Computed values

Q: What does r²SCAN give for a (001) slab of Sn₂Ta (Fddd)?
A: The surface energy σ is 1.13 J/m2.

Q: What does r²SCAN give for a (010) slab of RuCa₁₆Si₇O₃₂ (P1)?
A: The surface energy σ is 1.00 J/m2.

Task: estimate the r²SCAN result for a (211) slab of Ga₂Th₃ (P4/mbm).
Answer: surface energy σ 1.20 J/m2

Task: estimate the r²SCAN result for a (01-12) slab of HgTi₁₁B₂₄ (R-3m).
Answer: surface energy σ 2.88 J/m2